Simulation summary

Task: estimate the r²SCAN result for ReAl2 [I4/mmm].
Answer: total magnetic moment per atom 0.3 μB/atom

Task: estimate the r²SCAN result for KZr2S2 [P-3m1] (remark: the magnetic order is undecided).
Answer: total magnetic moment per atom 0.1 μB/atom